DFT results

crystal, symmetry, case, theory, ⟨dNN⟩ [Å], distance between the top and bottom atomic planes of the slab [Å], shortest interatomic distance d_min [Å]
(11-20)-oriented trigonal AlInCO surface, "P3m1, No. 156", film 3.4 angstroms in thickness, DFT-PBEsol, 1.878, 2.092, 1.778